{"compound": "(111) surface of silicon with every outermost atom terminated by a single fluorine atom", "system": "etch step (*Si)3SiF + H2O(g) → (*Si)2SiF(OH) + *SiH (H2O breaking the Si-Si back bond), 1.15 nm² surface cell", "method": "HSE06-D3(BJ)//r2SCAN+rVV10", "remark": "r2SCAN+rVV10 missed its lab check on barriers", "activation barrier (from the adsorbed state) [eV]": 1.52, "transition-state energy (relative to the separated reactants) [eV]": 1.34, "reverse barrier [eV]": 1.50, "overall barrier (largest rise from any state to a later one) [eV]": 1.52}
{"compound": "NH2/NH-terminated β-Si3N4(0001) (6.0 NH2/nm², 6.0 NH/nm²)", "system": "etch step (*N)2(*NH)SnF + H2O(g) → (*N)2SnF(OH)···*NH2 (H2O adding across the Sn-N back bond (to *NH); Sn in place of the reacting Si atom), 1.50 nm² surface cell", "method": "HSE06-D3(BJ)//r2SCAN+rVV10 with a CCSD(T) cluster correction", "remark": "r2SCAN+rVV10 missed its lab check on barriers", "activation barrier (from the adsorbed state) [eV]": 0.71, "transition-state energy (relative to the separated reactants) [eV]": 0.31, "reverse barrier [eV]": 1.05, "overall barrier (largest rise from any state to a later one) [eV]": 0.71}
{"compound": "amorphous La2Si2O7", "system": "reaction Si-O + H2O → Si-OH + H-O of one molecule with one Si-O bond, at one 1.59 Å bond picked for a low transition state, with the attacked Si bonded to 4 O, and the leaving O to 1 Si and 2 La at angles of 105° and 141° to the bond", "method": "rev-vdW-DF2 on r2SCAN+rVV10 geometries", "remark": "barely checked against measurements; a learned potential made the glass; other bonds change too; probably about 0.2 eV too low, to judge by coupled cluster on molecules; the search is unsure in glasses with a metal; includes the molecule's move from another atom, where it may react more easily; the attacked bond doesn't fully break; a higher saddle may lie on the way", "activation barrier (from the molecule's lowest state beside the bond) [eV]": 0.72}
{"compound": "hydrogen-covered GaN(0001)", "system": "reaction SiH2(g) + H* → SiH3* (insertion in a surface bond) at a surface Ga atom, 75% H coverage of the top-layer atoms, lateral cell area 1.05 nm²", "method": "ωB97M-V//r2SCAN+rVV10", "remark": "not checked against measurements", "activation barrier (from the adsorbed state) [eV]": 0.46, "reverse barrier [eV]": 1.56}
{"compound": "clean Si(001)-2×1, with one Ga atom just under the site", "system": "reaction PH3(g) → PH2* + H* (dissociative adsorption) at the two atoms of one dimer (bare Si and bare Si), 2.36 nm² cell", "method": "HSE06-D3(BJ)//r2SCAN+rVV10", "remark": "r2SCAN+rVV10 missed its lab check on barriers; the adsorbed state is at another site", "activation barrier (from the adsorbed state) [eV]": 0.84}
{"compound": "α-cristobalite SiO2(101) with 4.9 Si-H per nm²", "system": "etch step (*O)3SiH + HF(g) + H2O(g) → (*O)3SiF + H2(g) + H2O(g) (HF replacing H, with H2O as the proton's relay), 1.63 nm² cell", "method": "rev-vdW-DF2//r2SCAN+rVV10", "remark": "r2SCAN+rVV10 missed its lab check on barriers", "activation barrier (from the adsorbed state) [eV]": 1.19, "transition-state energy (relative to the separated reactants) [eV]": 0.44, "reverse barrier (from the adsorbed products) [eV]": 2.03}
{"compound": "a-HfO2 with a surface OH coverage of 6.7 per nm²", "system": "reaction OH* + triazole → C2H2N3* + H2O (triazole = 1,2,4-triazole), 1.19 nm² supercell", "method": "optB88-vdW//r2SCAN+rVV10", "remark": "r2SCAN+rVV10 missed its lab check on barriers; a lower path may exist; one patch of a glass that a learned potential made", "activation barrier (from the adsorbed state) [eV]": 0.73, "transition-state energy (relative to the separated reactants) [eV]": -0.76}
{"compound": "otherwise clean Si(001)-2×1 with one As atom in the nearest top site of the same kind that isn't bonded to the site", "system": "reaction H* + H* → H2(g) (recombinative desorption) at neighbouring atoms of two dimers in one row (Si-H and Si-H), 2.36 nm² surface cell", "method": "rev-vdW-DF2//r2SCAN+rVV10", "remark": "r2SCAN+rVV10 missed its lab check on barriers; a bare dimer is flat rather than buckled in some state; its electronic state is in doubt", "activation barrier [eV]": 2.04, "reverse barrier (from the adsorbed products) [eV]": 0.06}
{"compound": "hydrogen-covered AlN(0001)", "system": "reaction GaH(g) + H* → GaH2* (insertion in a surface bond) at a surface Al atom, 75% H coverage of the top-layer atoms, lateral cell area 1.00 nm²", "method": "HSE06-D3(BJ)//r2SCAN+rVV10", "remark": "not checked against measurements", "activation barrier (from the adsorbed state) [eV]": 1.38, "transition-state energy (relative to the separated reactants) [eV]": -1.59, "reverse barrier [eV]": 1.38}
{"compound": "SiC (4H polytype, (0001) surface, each top Si singly H-terminated)", "system": "etch step (*C)3SiH + H(g) → (*C)2SiH2 + *C• (H• breaking the Si-C back bond, from the Si side), 0.98 nm² surface cell", "method": "HSE06-D3(BJ)//r2SCAN+rVV10 with a ωB97M-V cluster correction", "remark": "r2SCAN+rVV10 missed its lab check on barriers; a lower path may exist; on the hexagonally stacked one of this polytype's two terraces; semilocal DFT tends to lower or remove radicals' barriers", "activation barrier (from the adsorbed state) [eV]": 0.73, "transition-state energy (relative to the separated reactants) [eV]": 0.79, "reverse barrier [eV]": 0.20, "overall barrier (largest rise from any state to a later one) [eV]": 0.79}
{"compound": "α-AlF3(01-12) at its fivefold site", "system": "ligand transfer F* + AlCl(CH3)2 → CH3* + AlFCl(CH3), which hands CH3 to a top Al atom (originally bonded to 5 F), 1.92 nm² cell", "method": "r2SCAN+rVV10", "remark": "this method missed its lab check on barriers; a higher saddle may lie on the way; the saddle may be that of another motion", "activation barrier (from the adsorbed state) [eV]": 0.67, "transition-state energy (relative to the separated reactants) [eV]": -1.53, "reverse barrier (from the adsorbed products) [eV]": 0.49, "overall barrier (largest rise from any state to a later one, desorption included) [eV]": 3.09}
{"compound": "H-covered Si(001)-2×1, with one Ge atom just under the site", "system": "reaction H* + H* → H2(g) (recombinative desorption) at the two atoms of one dimer (Si-H and Si-H), 2.36 nm² cell", "method": "ωB97M-V//r2SCAN+rVV10", "remark": "r2SCAN+rVV10 missed its lab check on barriers", "activation barrier [eV]": 2.92, "reverse barrier (from the adsorbed products) [eV]": 0.64}